1. Ni$_2$PtSi$_4$ (R$\bar{3}$m, rhombohedral): DFT-PBEsol elastic constant C33 388.4 GPa, elastic constant C44 86.80 GPa, Poisson's ratio (Hill average) 0.330, longitudinal speed of sound in a polycrystal 6.040 km/s, transverse speed of sound in a polycrystal 3.046 km/s, elastic Debye temperature 427.0 K